formula	space group	case	functional	nearest F–Cu separation [Å]	offset Δr(F) from the lattice site [Å]
Cu	Fm-3m	Co-F pair (Co on Cu's site and F on Cu's site), 108-site supercell, 2.09 Å apart, on lattice sites 2.53 Å apart, sharing 4 host neighbours	r²SCAN	2.31	0.47